Simulation summary

At the LAK + Landauer transport level, tin at the symmetric [-111] tilt boundary Σ13 (431) of bcc molybdenum (substituting for Mo, 3.95 solute atoms per nm²) (remark: the same calculation in r2SCAN missed its lab check on pure metals' clean boundaries; may not be converged) shows a specific resistance added to the clean boundary's of 0.251 fΩ m², a specific resistance of 1.11 fΩ m², a mean electron reflection probability of 55.9 % and a Landauer conductance per area of 0.5017 ×10¹⁵ S/m².
At the rev-vdW-DF2//r2SCAN+rVV10 level, Ge(100)-(2×1):H (one H on each dimer atom) with 4.7 H per nm² replaced by Cl (1.28 nm² cell) (remark: r2SCAN+rVV10 missed its lab check on level shifts) shows a shift of the vacuum level from the unmodified surface (against the potential deep in the slab) of 1.26 eV.
According to optB88-vdW//rev-vdW-DF2, the elementary step OCHC(C)CHO* + * → CHC(C)CHO* + O* on Ir(100) (remark: the same calculation in rev-vdW-DF2 missed its lab check) has an activation barrier from the adsorbed reactant of 1.56 eV.
At the r²SCAN level, Ge substituting for Nb in amorphous NbN (mean over sites) (remark: not checked against measurements; a learned potential made the glass; some hops differ from the host atom's; some hops don't start from their lowest state; sites were chosen for an easy hop of the host's atom) shows a binding energy to a neighbouring Nb vacancy (positive if they attract) of -0.32 eV.
According to HISS, an O vacancy in the interfacial region of orthorhombic Hf0.5Zr0.5O2(100) on amorphous Al2O3 (5.1 Å into the amorphous Al2O3 from interface 1, at a site bonded to 3 Al) (remark: one site in one model; shallow levels aren't counted; a nearby site is lower; a lower state of another sort isn't counted; a lower structure may be missing) has a stable charge with the Fermi level at the VBM of orthorhombic Hf0.5Zr0.5O2 of 2 e and a stable charge with the Fermi level at the CBM of orthorhombic Hf0.5Zr0.5O2 of 0.00 e.
At the ωB97M-V/C-PCM//B3LYP-D4 level, the aqueous cleavage of the Ti-O bond of TiF3-OTi(OH)3 (a cluster model of TiO2) by H3PO4 (3 further explicit waters, etchant at 1 mol/L, a path on which the metal first binds the new group) (remark: this method missed its lab check; the change with temperature is unreliable; the metal has fewer neighbors than in many solids, so may react far more easily than its film; the metal may hold too few waters; ωB97M-V's barriers on metals are below measured ones; forms with a further bridge, which can be much lower, were left out) shows a log10 of the Eyring rate per bond in s⁻¹ (80 °C, 1 mol/L of etchant) of 5.0 and a log10 of the Eyring rate per bond in s⁻¹ (160 °C, 1 mol/L of etchant) of 6.3.
According to RPBE//rev-vdW-DF2, Rh(PF3) adsorbed on (110)-oriented, Al/Rh-terminated RhAl after prior adsorption of 7.9 P atoms per nm² (1.01 nm² cell) (remark: the same calculation in rev-vdW-DF2 missed its lab check on clean surfaces; the surface itself rearranges; the layer rearranges into a lower form than its reference; the search may have missed a lower arrangement of the layer) has a formation energy (against Rh(s), HF(g), PH3(g) and H2(g)) of -1.86 eV and a change in adsorption energy from the clean surface (positive if weaker) of -0.34 eV.
At the ωB97M-V/SMD//B3LYP-D4 with no outer waters level, [Fe(H2O)6]³⁺(aq) + C6H6NO6³⁻(aq) ⇌ [Fe(C6H6NO6)(H2O)2](aq) + 4 H2O (ligand, in any protonation state: nitrilotriacetate) (remark: this method missed its lab check; the method's mean absolute error on like measurements is 9.3 log units) shows a log10 of the binding constant at 25 °C of 50.3 and a standard Gibbs energy of reaction at 25 °C of -287.0 kJ/mol.
At the harmonic transition-state theory on rev-vdW-DF2 level, the reaction Rh(C2H4)2(acac)* → Rh(CH3C(O)CHC(CH2)O)(C2H4)2* + H* on Rh(111) precovered with 5.1 C2H5 per nm² (1.57 nm² cell, acac: acetylacetonate) (remark: this method missed its lab check on clean surfaces' barriers; the barrier may be too high, as the path starts above the reactants' lowest state; may be too fast, as any rise to the separated fragments isn't counted) shows a log10 of the forward rate constant in s⁻¹ (200 °C) of -2.0, a log10 of the forward rate constant in s⁻¹ (300 °C) of 0.4, a log10 of the forward rate constant in s⁻¹ (400 °C) of 2.1 and a log10 of the reaction probability per collision from the gas (300 °C, if the layer doesn't block it) of -11.8.
According to PBEsol ΔSCF on HSE06 geometries, an O atom (bonded to 2 Si at 1.63 Å with an angle of 129°; 2.8 Å from the defect's centre; 2.1 Å into the amorphous SiO2 from the interface) at an O dangling bond (backed by one Si) with added OH (charge 0; 3.0 Å into the amorphous SiO2 from the interface) in a stack of SiO2 on Si(001) (remark: atoms' shifts narrowly missed their lab check; one small model of the interface) has a core-level O 1s binding-energy shift (relative to the mean line inside the amorphous SiO2 without the defect) of -0.48 eV, an initial-state part of the O 1s shift (relative to the mean line inside the amorphous SiO2 without the defect) of 0.10 eV and a final-state (screening) part of the O 1s shift (relative to the mean line inside the amorphous SiO2 without the defect) of -0.58 eV.
According to HSE06, Ba on Hf's site next to F on O's site in monoclinic HfO2 (P21/c) (on the O site with 3 Hf neighbours at a mean 2.08 Å, net spin 1 μB at charge -2 and 0 μB at charge -3) (remark: it has rearranged away from the named sites; one charge is never the lowest (negative U); such values missed their lab check) has a relaxation energy (charge -2, from the geometry of charge -3) of 0.88 eV, a Huang Rhys factor (charge -2, from the geometry of charge -3) of 24, an effective phonon energy (charge -2, along the -2/-3 configuration coordinate) of 29 meV, a relaxation energy (charge -3, from the geometry of charge -2) of 0.78 eV, a Huang Rhys factor (charge -3, from the geometry of charge -2) of 20 and an effective phonon energy (charge -3, along the -2/-3 configuration coordinate) of 29 meV.
According to r2SCAN ΔSCF on r2SCAN+rVV10 geometries, an N atom (bonded to 2 C and Si) of intact adsorbed SiMe2(NMe2)2 on clean Al(111) surface (coverage 0.91 per nm²) (remark: not checked against measurements; the hole is probably overscreened in this small cell; a charge-transfer final state, so the main line may lie higher) has a core-level N 1s binding-energy shift (relative to N bonded to 2 C and Si in gaseous SiMe2(NMe2)2, after adding the adsorbate-free surface's work function) of 0.71 eV and a final-state (screening) part of the N 1s shift (relative to N bonded to 2 C and Si in gaseous SiMe2(NMe2)2, after adding the adsorbate-free surface's work function) of -0.98 eV.
At the DD-PBE0 on r2SCAN geometries level, an excess Ir atom in non-crystalline Sc2O3 (Fermi level at mid-gap) (remark: not checked against measurements; a learned potential made the glass) shows a most stable charge state of 1 e.
At the LAK with a full core hole on r2SCAN geometries level, an O atom (neighbours Ga at 1.94 Å (which has 5 O), In at 2.13 Å (6 O), In at 2.23 Å (6 O), In at 2.27 Å (6 O)) in amorphous indium-gallium oxide (2:1 In:Ga) (defect-free, quenched sample 3, 1 eV broadening, energy scale calibrated to ZnO's measured peak) (remark: such values missed their lab check; a learned potential made the glass) shows an onset of the O K-edge absorption (where the cross-section reaches 0.25 Mb) of 532.07 eV, a centroid of the O K-edge absorption (over 528 to 548 eV) of 538.40 eV, a peak energy of the O K-edge absorption (1st of 2 peaks) of 534.0 eV and a peak energy of the O K-edge absorption (2nd of 2 peaks) of 539.8 eV.
At the HISS level, an N dangling bond (backed by two Si) with added H near the interface of Si3N4 on the polar faces of GaN (5.4 Å into the amorphous Si3N4 from interface 1, the Ga face, (0001), of GaN against Si3N4) (remark: one site in one model; a lower structure may be missing; a form with H as a separate proton is probably lower; not checked against measurements) shows a binding energy (positive if bound) relative to a free H atom (charge 0 before and after) of 4.90 eV and a binding energy (positive if bound) relative to a free H atom (Fermi level at the VBM of GaN) of 2.99 eV.
At the harmonic transition-state theory on optB88-vdW//rev-vdW-DF2 level, the reaction CH2* → CH* + H* on Co/Si-terminated CoSi2(110) (remark: the same calculation in rev-vdW-DF2 missed its lab check on barriers; a much lower path may exist) shows a log10 of the forward rate constant in s⁻¹ (200 °C) of 0.6, a log10 of the forward rate constant in s⁻¹ (300 °C) of 2.8, a log10 of the forward rate constant in s⁻¹ (400 °C) of 4.4 and a log10 of the backward rate constant in s⁻¹ (300 °C, per site at unit coverages) of 6.5.